Computed values

We ran r2SCAN+SOC on a neutral Sn-site vacancy (VSn) (site 3 of 6) in Co-Au-Cu-Sn compound CoAu2Cu3Sn6 (P3m1) (36-atom supercell, elemental reference states) (remark: doubtful: it includes the strain energy of another functional's geometry) and found that its ΔEf is 1.3 eV.
When a neutral Nb vacancy (next to 1 Nb and 7 Ta) in Ta7Nb9 (Pm-3m) (32-atom cell, Nb-rich) is calculated with PET-OMAD-S (machine-learned potential), the ΔEf is 2.8 eV.
When the neutral H interstitial (H_{i}) in calcium indium chloride (CaInCl3) (Cmcm) (30-atom supercell, elemental reference states) is calculated with r2SCAN+rVV10, the ΔEf is 1.5 eV.
We ran MACE-MPA-0+D3(BJ) (machine-learned potential) on neutral As on the Ga site (AsGa) (next to 4 Sb) in Ga2In5AsSb6 (P1) (28-atom supercell, elemental reference states) and found that its ΔEf is 1.1 eV.
We ran HSE06 on neutral Al on the Sn site (AlSn) in strontium aluminum tin germanide (Sr3Al2SnGe) (Imm2) (35-atom supercell, elemental reference states) (remark: doubtful: it includes the strain energy of another functional's geometry) and found that its ΔEf is 1.1 eV.
We ran r2SCAN+SOC on neutral Te on the Hf site (TeHf) in ZrHfCTe (P63mc) (32-atom supercell, elemental reference states) and found that its ΔEf is 5.8 eV.
We ran HSE06 on a neutral In-site vacancy (VIn) (4-fold site) in Sc-Pd-In compound ScPd2In7 (I4/mmm) (30-atom supercell, elemental reference states) (remark: doubtful: it includes the strain energy of another functional's geometry) and found that its ΔEf is 1.2 eV.
We ran PBEsol on neutral Ag on the Mg site (AgMg) in Mg-Ag-Zn compound MgAg5Zn (P4/mmm) (28-atom supercell, elemental reference states) and found that its ΔEf is 0.7 eV.
When a neutral Y-site vacancy (VY) in Y-Ru-Zn compound YRuZn4 (F-43m) (24-atom supercell, elemental reference states) is calculated with LDA (remark: doubtful: it includes the strain energy of another functional's geometry), the ΔEf is 4.8 eV.
When neutral P on the In site (PIn) (next to 4 As) in In8PAs6Sb (Fmm2) (32-atom supercell, elemental reference states) is calculated with PET-OMat-S+D3(BJ) (machine-learned potential), the ΔEf is 1.8 eV.
We ran HSE06 on the neutral O interstitial (O_{i}) in silver gold sulfide (Ag3AuS2) (C2/c) (24-atom supercell, elemental reference states) (remark: doubtful: it includes the strain energy of another functional's geometry) and found that its ΔEf is 0.2 eV.
We ran r2SCAN on a neutral O-site vacancy (VO) (site 2 of 2) in yttrium manganese tin oxide (Y2MnSnO6) (R3) (40-atom supercell, elemental reference states) and found that its ΔEf is 5.3 eV.
When a neutral Sc-on-Ag antisite in Sc2PdAg (P4/mmm) (32-atom cell, from the pure elements) is calculated with PBEsol, the ΔEf is 1.2 eV.
We ran PBEsol on a neutral Mg-site vacancy (VMg) (site 1 of 3) in magnesium zinc sulfide (Mg3Zn4S7) (Cm) (42-atom supercell, elemental reference states) (remark: doubtful) and found that its ΔEf is 5.7 eV.
We ran BEEF-vdW on a neutral O-site vacancy (VO) (2-fold site) in Ga2CaAs2O7 (R32) (36-atom supercell, elemental reference states) (remark: doubtful: it includes the strain energy of another functional's geometry) and found that its ΔEf is 2.7 eV.
We ran r2SCAN on a neutral Au-site vacancy (VAu) in Y-Au-Ga compound YAuGa6 (P4/mmm) (32-atom supercell, elemental reference states) and found that its ΔEf is 0.8 eV.